ScZrCoZn (P4mm, tetragonal), under +3% shear between [001] and [100]
functional: WC
density of states within about 0.2 eV of the Fermi energy: 0.781 states/eV per atom
average Fermi velocity: 2.571 10⁵ m/s
spin polarisation of the electronic states near the Fermi level: 0.08 %
largest single-site spin moment (m_max): 0.808 Bohr magnetons

HfRuIrIn (F4̄3m, cubic)
functional: PBEsol
density of states within about 0.2 eV of the Fermi energy: 0.121 states/eV per atom

Y₂Ag₃ (I4/mmm, tetragonal)
functional: HSE06
density of states within about 0.2 eV of the Fermi energy: 0.529 states/eV per atom
G_Hill: 28.41 GPa
E_Hill: 75.20 GPa
C11: 91.59 GPa
C12: 62.59 GPa
C13: 57.98 GPa

TaV₃ (Fm3̄m, cubic)
functional: WC
density of states within about 0.2 eV of the Fermi energy: 1.775 states/eV per atom
average Fermi velocity: 3.752 10⁵ m/s

MoPt2-type VPt₂, under biaxial strain of -0.75% in the (010) plane
functional: r2SCAN
density of states within about 0.2 eV of the Fermi energy: 0.636 states/eV per atom
average Fermi velocity: 5.053 10⁵ m/s
strain energy per atom: 1.760 meV/atom
mean in-plane normal stress in the tension-positive convention: -2.551 GPa

Ca₃AlO (Pm3̄m, cubic), -0.5% [110] uniaxial strain
functional: HSE06
density of states within about 0.2 eV of the Fermi energy: 0.509 states/eV per atom

YCr₂Ga₂C (P4/mmm, tetragonal)
functional: rSCAN
density of states within about 0.2 eV of the Fermi energy: 0.277 states/eV per atom
spin polarisation of the electronic states near the Fermi level: 9.76 %
largest single-site spin moment (m_max): 2.064 Bohr magnetons

ScZrP₂ (R3̄m, rhombohedral)
functional: LDA
density of states within about 0.2 eV of the Fermi energy: 0.374 states/eV per atom
average Fermi velocity: 6.352 10⁵ m/s

VSe₂ (R3m, rhombohedral), 2 GPa
functional: rVV10
density of states within about 0.2 eV of the Fermi energy: 0.434 states/eV per atom
average Fermi velocity: 1.815 10⁵ m/s
spin polarisation of the electronic states near the Fermi level: -63.28 %
largest single-site spin moment (m_max): 0.874 Bohr magnetons

WRu₂Cu (Cmcm, orthorhombic)
functional: LDA
density of states within about 0.2 eV of the Fermi energy: 0.759 states/eV per atom

Sn₂S₂SeTe (P3m1, trigonal), in the unit cell of Zr₂S₂SeTe
functional: LAK
density of states within about 0.2 eV of the Fermi energy: 0.173 states/eV per atom

ScTiFe₄ (F4̄3m, cubic)
functional: optB88-vdW
remark: doubtful
density of states within about 0.2 eV of the Fermi energy: 0.931 states/eV per atom
spin polarisation of the electronic states near the Fermi level: 8.05 %
largest single-site spin moment (m_max): 1.661 Bohr magnetons

TaSiP (P4/nmm, tetragonal)
functional: rev-vdW-DF2
density of states within about 0.2 eV of the Fermi energy: 0.236 states/eV per atom

NbCu2Pt (P4/mmm), on the lattice of NbRu2Pt
functional: TM
density of states within about 0.2 eV of the Fermi energy: 1.430 states/eV per atom
average Fermi velocity: 2.412 10⁵ m/s

SrTaIr (P4/nmm, tetragonal)
functional: MS-B86bl
density of states within about 0.2 eV of the Fermi energy: 0.665 states/eV per atom

HfNi₅ (Cmmm, orthorhombic), under biaxial strain of +3% in the (100) plane
functional: TASK
remark: doubtful: the average over energy may be far from the value at the Fermi level itself, and can even change the other way
density of states within about 0.2 eV of the Fermi energy: 0.932 states/eV per atom

MnPt₂ (Immm, orthorhombic)
functional: LDA
remark: not the ground state
density of states within about 0.2 eV of the Fermi energy: 1.238 states/eV per atom
average Fermi velocity: 3.281 10⁵ m/s
spin polarisation of the electronic states near the Fermi level: 45.15 %
largest single-site spin moment (m_max): 3.250 Bohr magnetons

Au3Pd2In (P-6m2)
functional: optB88-vdW
density of states within about 0.2 eV of the Fermi energy: 0.396 states/eV per atom

Ni₂AgIn₃ (Cmmm, orthorhombic)
functional: PBEsol
density of states within about 0.2 eV of the Fermi energy: 0.504 states/eV per atom
G_Hill: 43.01 GPa
E_Hill: 113.3 GPa
direction-averaged ωp: 5.447 eV
⟨ρλ⟩ (orientational average): 11.63 10⁻¹⁶ Ω m²
Poisson's ratio from the Hill-averaged bulk and shear moduli: 0.318

ScZrSnC (P3̄m1, trigonal)
functional: vdW-DF-cx
density of states within about 0.2 eV of the Fermi energy: 0.449 states/eV per atom

MgTi₃N (Pm3̄m, cubic)
functional: r2SCAN
density of states within about 0.2 eV of the Fermi energy: 0.607 states/eV per atom
G_Hill: 82.96 GPa
E_Hill: 209.9 GPa
C11: 251.0 GPa
C12: 97.84 GPa
C44: 87.51 GPa

Na₂CdSbH (P4/mmm, tetragonal)
functional: rev-vdW-DF2
density of states within about 0.2 eV of the Fermi energy: 0.170 states/eV per atom

PtCuAl (Imm2, orthorhombic)
functional: HSE06
density of states within about 0.2 eV of the Fermi energy: 0.229 states/eV per atom
average Fermi velocity: 11.52 10⁵ m/s

Zr4SnC2Sb (P-6m2)
functional: r2SCAN
density of states within about 0.2 eV of the Fermi energy: 0.479 states/eV per atom